Calculated properties

| Formula | Space group | Theory | ΔH_f [eV atom⁻¹] |
|---|---|---|---|
| Zr12Hf8O37S | P1, #1 | r2SCANh | -3.6 |
| Ru3Ba16O20 | Immm, #71 | DFT-r2SCAN | -2.5 |
| HgPd9Ca2 | P4/mmm, #123 | DFT-r2SCAN | -0.4 |
| Mn2FePt5 | P4/mmm | DFT-r2SCAN | -0.5 |